Computed values

1. tetragonal cobalt tantalum silicide Co2TaSi2 (space group I4/mmm): LDA N(E) within ~0.2 eV of EF 0.470 states/eV per atom
2. MoCo8 (space group I4/mmm): GAM (remark: doubtful) N(E) within ~0.2 eV of EF 1.256 states/eV per atom, spin polarization near EF -55.89 %, largest local magnetic moment (spin contribution) 1.557 μB
3. trigonal Si2GeSn (space group P3m1), at a pressure of 1.5 GPa: optB88-vdW N(E) within ~0.2 eV of EF 0.126 states/eV per atom
4. Pt2B (space group Pnnm): SCAN+rVV10 N(E) within ~0.2 eV of EF 0.310 states/eV per atom
5. rutile VO2 (space group P42/mnm), +2% uniaxial strain along [110]: GGA-PBEsol N(E) within ~0.2 eV of EF 0.526 states/eV per atom, spin polarization near EF 76.90 %, largest local magnetic moment (spin contribution) 0.865 μB, strain energy 5.471 meV per atom, uniaxial stress (tension positive) 8.818 GPa
6. orthorhombic ZrSbSe (space group Immm): GGA-PBEsol N(E) within ~0.2 eV of EF 0.179 states/eV per atom, G_VRH 52.97 GPa, modulus of elasticity (Hill average) 132.4 GPa, Poisson's ratio (Hill) 0.250, speed of sound (longitudinal, polycrystalline) 4.714 km s⁻¹, vt (polycrystal) 2.722 km s⁻¹
7. tetragonal intermetallic V5Pt3 (space group P-4m2): LAK N(E) within ~0.2 eV of EF 1.366 states/eV per atom
8. cubic intermetallic Nb2MoRh (space group Fm-3m): MS2 N(E) within ~0.2 eV of EF 1.068 states/eV per atom, average band velocity magnitude at EF 3.457 10⁵ m/s
9. tetragonal yttrium bismuth oxide Y2BiO2 (space group I4/mmm), biaxially strained by -2.4% in the (100) plane: WC N(E) within ~0.2 eV of EF 0.125 states/eV per atom
10. orthorhombic intermetallic PdNiAuIn (space group Pmmm), biaxially strained by -3% in the (001) plane: HSE N(E) within ~0.2 eV of EF 0.183 states/eV per atom, strain energy 20.79 meV per atom, average in-plane normal stress (+ tensile, − compressive) -7.761 GPa
11. tetragonal intermetallic MoRh6Sn (space group P4/mmm), lattice fixed to that of MoRh6Ga: LDA N(E) within ~0.2 eV of EF 0.633 states/eV per atom
12. orthorhombic In4AlP4Bi (space group Imm2): BEEF-vdW N(E) within ~0.2 eV of EF 0.064 states/eV per atom
13. monoclinic lithium oxide LiO8 (space group C2), biaxially strained by -2.4% in the (001) plane: r²SCAN N(E) within ~0.2 eV of EF 0.245 states/eV per atom, strain energy 4.192 meV per atom, average in-plane normal stress (+ tensile, − compressive) -3.071 GPa
14. PtAu (space group P63/mmc): revTPSS N(E) within ~0.2 eV of EF 0.577 states/eV per atom, average band velocity magnitude at EF 6.428 10⁵ m/s
15. tetragonal scandium nitride Sc2N (space group I41/amd): HSE N(E) within ~0.2 eV of EF 0.759 states/eV per atom
16. tetragonal intermetallic PtRh4Ti5 (space group P4/mmm): LDA N(E) within ~0.2 eV of EF 1.169 states/eV per atom